crystal  system  theory  remark  shortest bond from adsorbate N to surface Ga [Å]  shortest bond from adsorbate Si to surface O [Å]  largest change in Si-N bond length on adsorption [Å]  largest change in C-N bond length on adsorption [Å]  largest change in Si-H bond length on adsorption [Å]
SiH3(NMe2) adsorbed on GaAs(110), with one OH on each top Ga and one H on each top As  molecularly adsorbed at 0.74 per nm²  r²SCAN+rVV10  the surface is metastable, as it has a lower form; a bond of the surface opens  2.00  1.86  0.240  0.027  -0.011